According to DFT-LDA, the (11-20) surface of IrRhZn4Si2 (space group P-6m2) (8.1 Å film) (remark: doubtful: the cells may differ in a second way, such as a distortion that only some of them made, so their differences needn't come from the stated change) has a work function of 4.83 eV.

At the r2SCAN+rVV10 level, nickel-site aluminum in NiBi (space group Cmcm) (1-in-12 replacement) shows a density of states within about 0.4 eV of the Fermi level of 0.610 states/eV per atom.

At the DFT (PBEsol) level, MnCo2Al (space group P4/mmm) shows a density of states within about 0.4 eV of the Fermi level of 0.617 states/eV per atom, a spin polarisation near the Fermi level of 61.29 % and a largest spin moment on one atom of 2.691 μB.

At the rVV10 level, a two-dimensional (2D) nanosheet of BiRhBr6 (space group C2) (2 layers thick) shows an ionization potential of 6.38 eV.

At the DFT (PBEsol) level, oxygen-site phosphorus (site 1 of 5) in Ba2TiSnO6 (space group Pmm2) (1-in-24 replacement) shows a substitution energy of 7.28 eV.

According to HSE06 hybrid DFT, Cu3AgSb4S8 (space group Pm) has a density of 4.992 g/cm³, a mean distance to the nearest neighbour of 2.372 Å, a lattice constant a of 6.109 Å, a lattice constant b of 3.820 Å, a lattice constant c of 14.85 Å and a β of the conventional cell of 90.37 °.

According to r2SCAN meta-GGA, Sc3Mn2CuPb3 (space group Amm2) has a magnetic moment of 0.84 μB/atom.

According to DFT (PBEsol), Cd substituting for V in MgV2O5 (space group Cmcm) (12.5% Cd) has a net spin moment of the cell of 5 μB and a largest spin moment on one atom of 0.674 μB.

According to MACE-MPA-0 (machine-learned potential), the (001) surface plane of VP4 (space group C2/m) (9.8 Å thick film) has a surface energy of 1.37 J/m2.

At the DFT (PBEsol) level, Au2SeCl2 (space group P-1) shows a volume of 23.6 Å³/atom.

According to r2SCAN meta-GGA, La substituting for Gd (6-fold site) in Gd7RuI12 (space group R-3) (1 in 14) has a net spin moment of the cell of 97 μB and a largest spin moment on one atom of 7.324 μB.

At the DFT (PBEsol) level, a neutral fluorine vacancy (4-fold site) in Rb2KMnF6 (space group I4/m) (vs. pure elements, 30 atoms/cell) shows a formation energy of 4.06 eV.